hafnon (HfSiO4), (H_i–B_Si) defect complex, charge 0, C1 symmetry, local vibrational mode: the 4th highest of 4, shared by the defect's B and H, in a phonon gap by r2SCAN meta-GGA (remark: its lab check passed, but had no case like this) -> vibrational frequency in the harmonic approximation 724 1/cm, harmonic local-mode frequency with boron-10 substituted for the defect's boron-11 atom 739 1/cm
isolated neutral Cu–Xe atom pair, lowest-lying state found, unrestricted orbitals by scalar-relativistic r2SCAN -> net number of unpaired spins at a separation of 0.7 Å 1, net number of unpaired spins at a separation of 0.8 Å 1, net number of unpaired spins at a separation of 0.9 Å 1, net number of unpaired spins at a separation of 1 Å 1, net number of unpaired spins at a separation of 1.1 Å 1, net number of unpaired spins at a separation of 1.2 Å 1
GaN, (V_Ga–Al_Ga) defect complex, charge 0, spin 3/2, about Cs symmetry, nucleus: Ga with 4 N at 1.92 to 1.96 Å, 1.92 Å from the atom with the most spin, mean of 2 alike, the lower in isotropic coupling's size of 2 such by DD-PBE0 on HSE06 geometries -> CQ(⁶⁹Ga) 8.31 MHz, spin density integrated over the atom's Voronoi cell -0.004 electrons
amorphous multicomponent oxide with In, Ga and Zn cations in a mole ratio of 1:1:4, Zn atom (bonded to 4 O at 1.90 to 2.09 Å), defect-free, melt-quenched sample 1 by r2SCAN meta-GGA (remark: such values missed their lab check; a learned potential made the glass; the sign means little, as η is near 1) -> electric quadrupole interaction constant C_Q(⁶⁷Zn) 22.0 MHz, EFG asymmetry parameter η 0.97
A-La2O3, (H_i–H_i) defect complex, charge -1, spin 1/2, about C2 symmetry, nucleus: La with 7 O at 2.35 to 2.87 Å and 1 H at 2.66 Å, 4.78 Å from the atom with the most spin, mean of 2 alike by HSE06 hybrid DFT (remark: this charge is never the stable one) -> spin density integrated over the atom's Voronoi cell 0.003 electrons, PAW-sphere p spin population of the atom 0.001 electrons, d-orbital spin population in the atom's PAW sphere 0.001 electrons
aqueous cleavage of the Si-O bond of SiF3-OB(OH)3⁻ (a cluster model of borosilicate glass) by water (helped by H3PO4), 3 additional explicit water molecules, 1 M etchant, associative mechanism by LC-ωPBE-D3(BJ)/SMD//B3LYP-D4 (remark: this method missed its lab check) -> Δ‡G at 25 °C (greatest increase from the reactants or any preceding local minimum) 27.9 kJ/mol, common logarithm of the transition-state theory (TST) rate per bond per second in 1 molar etchant at 25 °C 7.9
Co at the Σ3 (111)[1-10] symmetric tilt grain boundary in bcc W, most stable interstitial site, one solute atom per 0.70 nm² by r2SCAN meta-GGA (remark: this method missed its lab check) -> ΔE_seg (bulk W substitutional reference, negative = exothermic segregation) -1.55 eV
Σ37 (743)[-111] symmetric tilt grain boundary in CsCl-type IrAl by RPBE (remark: not checked against measurements; may depend on the cell's size) -> EGB 1.000 J m⁻²
the aqueous oxidation of the Ge-Si bond of GeH(SiH3)(OH)-SiH3 (a cluster model of SiGe) by HO2⁻, 3 further explicit waters, etchant at 1 mol/L, multistep oxidation by ωB97M-V/C-PCM//B3LYP-D4 (remark: this method missed its lab check) -> ΔG(separated reactants → reactant complex) at 25 °C 24.3 kJ/mol, Gibbs free energy of the intermediate (bond intact) relative to the separated reactants at 25 °C -4.6 kJ/mol, Gibbs energy of the second transition state relative to the separated reactants (Ge-O forms, Ge-Si breaks and O-O breaks, 25 °C) 22.3 kJ/mol, ΔGPC relative to isolated reactants (T = 25 °C) -456.9 kJ/mol
I adlayer on the mixed Co/Si-terminated CoSi2(110) surface, lateral cell area: 1.21 nm² by harmonic free energies on rev-vdW-DF2 (remark: not checked against measurements; rough, and ignores reactions) -> equilibrium coverage at 400 °C and 10 Pa I2 5.8 per nm²
Si2N2O in Cmc21, no. 36, Fe_Si, charge 0, spin 2, about C1 symmetry, nucleus: N with 2 Si at 1.70 Å and 1 Fe at 1.88 Å, 1.88 Å from the atom with the most spin by r2SCAN on HSE06 geometries -> quadrupolar coupling constant CQ for nitrogen-14 -1.27 MHz, spin density integrated over the atom's Voronoi cell 0.201 electrons
model SiOCH: methylated a-SiO2, 2.8 Si-CH3 nm⁻², 1.4 OH nm⁻², reaction O-H* + MoO2Br2 → O-MoO2Br* + HBr, slab cell with a surface area of 1.45 nm² by r2SCAN+rVV10 (remark: one patch of a glass that a learned potential made; the slab may have a lower form) -> newly formed Mo-O bond length in the product 1.86 Å
0.25 ML O(hcp)/Ru(0001)-(2×2), S atom (in SH; bonded to H, and to 3 Ru of the surface) of the adsorbed product of the step H2S → SH* + H* (H2S dissociates at a bond to H), coverage = 0.99/nm2 by r2SCAN ΔSCF on r2SCAN+rVV10 geometries (remark: the product may have lower forms) -> S 2p3/2 core-level binding energy relative to EF (calibrated against one experimental peak) 162.48 eV
HfO2 in P42/nmc, C on O's site by DD-RSH-CAM -> nearest-neighbour C–O distance, charge state +6 1.25 Å, magnitude of the C displacement from its lattice site for defect charge +6 1.98 Å, nearest-neighbour C–Hf distance, charge state -2 2.08 Å, magnitude of the C displacement from its lattice site for defect charge -2 0.20 Å
one Au atom on a perfect, vacancy-free 1H-WS2 ML sheet (freestanding), as-landed position, N_sheet = 81 with PBC by HSE06+rVV10 on r2SCAN+rVV10 geometries -> HOMO energy referenced to vacuum at the atom-bearing face -5.18 eV, E_LUMO − E_vac (atom side) -4.03 eV
vacancy-compensated Mg-doped Hf0.5Zr0.5O2 in the antipolar Pbca structure, 3.12% Mg on cation sites, 1.56% V_O on O sites, polar-phase (111) in-plane lattice, ε∥ = +1%, this phase in its lowest-energy epitaxial orientation, single quasirandom Zr16Hf15MgO63 supercell by r2SCAN+rVV10 (remark: not checked against measurements) -> ΔE vs. polar Pca21 film -7.2 meV per formula unit
Mo(321) with adsorbed SiCl by optB88-vdW//rev-vdW-DF2 (remark: the same calculation in rev-vdW-DF2 missed its lab check; some starts fell apart, so it may be short-lived) -> formation energy (gas-phase references: SiH4, HCl, H2) -2.71 eV
orthorhombic Pca2_1 ZrO2 doped with Si on 6.25% of the cation sites, with uncompensated vacancies on 1.56% of the O sites, no applied stress, one quasirandom Zr30Si2O63 supercell, single-domain homogeneous reversal, Pbcm-mediated, O crossing from one side of the cation planes to the other by DFT-LDA (remark: not checked against measurements) -> ferroelectric switching barrier 143.1 meV per formula unit, energy difference between the reversed and initial states at fixed dopant positions 20.0 meV per formula unit, half the switched polarization along c 75.4 μC/cm2
InN, Cl_N by DD-RSH-CAM + a hydrogenic model with r2SCAN's band mass (remark: an unsure finite-size correction; this method missed its lab check) -> (2+/1+) thermodynamic transition level above the valence band edge 0.66 eV, (2+/1+) thermodynamic transition level below the conduction band edge 0.02 eV, (1+/0) thermodynamic transition level above the valence band edge 0.68 eV, (1+/0) thermodynamic transition level below the conduction band edge 0.00 eV
single Li atom on suspended single-layer 1H-WS2 with one V_S in the top face by RPBE on r2SCAN+rVV10 geometries (remark: not checked against measurements; the path crosses beside the opening) -> ΔE‡ for downward passage through the sheet, relative to the landing site on the upper face 5.42 eV, out-of-plane diffusion barrier across the sheet from the bottom side, from the landing site 5.18 eV
one Al adatom on free-standing monolayer 1H-MoS2 with a 21.8° pentagon-heptagon tilt boundary containing Mo-Mo bonds by HSE06+rVV10 on r2SCAN+rVV10 geometries (remark: the same calculation in r2SCAN+rVV10 missed its lab check; the top is a crossing of two electronic states) -> ETS − E_free atom for penetration through the sheet -3.82 eV, transition-state energy for passing through the sheet, relative to an adatom on the pristine sheet -2.14 eV
low-density a-InGaZnO4 (ρ = 4.75 g/cm³), Ga atom (neighbours O at 1.83, 1.86 and 1.89 Å; H at 1.54 Å; nearest metal Ga at 3.06 Å; 1.54 Å from the defect) at interstitial H (charge -1; as H on metal; nearest metals Ga at 1.5 Å and In at 3.3 Å) by r2SCAN meta-GGA (remark: not checked against measurements; a learned potential made the glass; usually not the lowest form at this charge; without the cell's charged background, about 0.2 eV higher per unit of positive charge; with the core hole its sign may differ) -> initial-state chemical shift of the Ga 1s binding energy from its mean in the defect-free film -0.21 eV, initial-state chemical shift of the Ga 1s XPS binding energy from the same atom's defect-free value -0.45 eV
gas-phase dissociation hfac⁻ → CF3CCHC(O)CF3 + O⁻, parent molecule: the neutral radical of the hexafluoroacetylacetonato ligand by ωB97M-V//ωB97X-D3(BJ) (remark: not checked against measurements) -> D(0 K) 7.97 eV
SiH/Mo3Si(110) adlayer system with Si termination, lateral cell area: 1.35 nm² by r2SCAN+rVV10//rev-vdW-DF2 (remark: not checked against measurements; at best metastable in rev-vdW-DF2) -> mean formation energy per adsorbate at 14.8 per nm², against SiH4(g) and H2(g) -0.11 eV
HfZrO4 in Pc, no. 7, (O_i–H_i) defect complex, polar orthorhombic phase, Hf and Zr in alternate (001) planes, charge -1, at a 3-fold site of O, C1 symmetry, local vibrational mode: the 3rd highest of 3 found about its light atoms, a bend or wag of H across its bond to O by r2SCAN meta-GGA (remark: further local modes may be missing) -> vibrational frequency in the harmonic approximation 916 1/cm, harmonic LVM frequency with the defect's ¹⁶O replaced by ¹⁸O 914 1/cm
V_O near the a-HfO2/a-In2O3 interface, 1.3 Å into the amorphous In2O3 from interface 1, total charge +1, reaction: H in the O vacancy → the vacancy + H on a nearby anion by r2SCAN + harmonic transition-state theory (remark: one path at one site in one model; only H's modes are counted; no tunnelling; not checked against measurements) -> KIE (kH/kD) of the forward reaction at 125 °C 1.9, KIE (kH/kD) of the forward reaction at 400 °C 1.6
gaseous InMe3(NH3), name: amminetrimethylindium by PBE0-D3(BJ)//ωB97X-D3(BJ) (remark: not checked against measurements; the ion is at best metastable) -> VDE of the anion (dissociated into weakly bound fragments) 1.15 eV
beta-Si3N4 in P63/m, no. 176, C_i, μ_tot(q = +4) = 0 μB, μ_tot(q = +3) = 1 μB by HISS (remark: an unsure charge correction) -> ΔQ (+4/+3) 1.38 amu^½ Å, largest atomic displacement between the +4 and +3 charge states 0.24 Å
gas-phase reaction MoF4(OH) → MoF4 + OH by a collision-limit estimate on ωB97M(2)//PBE0-D3(BJ) (remark: not checked against measurements) -> upper limit of log10 k∞ (k∞ in s⁻¹) at 200 °C -19.3, upper limit of log10 k∞ (k∞ in s⁻¹) at 300 °C -12.8, upper limit of log10 k∞ (k∞ in s⁻¹) at 400 °C -8.3
amorphous HfO2 and amorphous SiO2 between TiN(001) electrodes with 1.7 more O per nm², mean line of the regular Si atoms 3 to 5.5 Å from the metal in the amorphous SiO2 in a stack by LAK ΔSCF on r2SCAN geometries (remark: one small model of the interface; the oxide's binding energies are probably too high) -> Si 2p core-level binding energy referenced to EF and calibrated against one experimental peak 103.65 eV
180° polarization domain wall on (31-40) in wurtzite-structure CuI, IDB* wall with one kink per 3.5 unit cells, moving by kink propagation, +3% biaxial strain in the basal plane by r2SCAN+rVV10 (remark: this method missed its lab check) -> expansion normal to the domain wall -7 pm
ZrN in Fm-3m, no. 225, glide on (110) with slip vector 1/2[1-10], ε∥ = −2% (biaxial, in-plane, tension positive) by LDA on r2SCAN geometries (remark: not checked against measurements) -> γ_usf with in-plane atomic positions held fixed and relaxation along the plane normal 1718 mJ/m²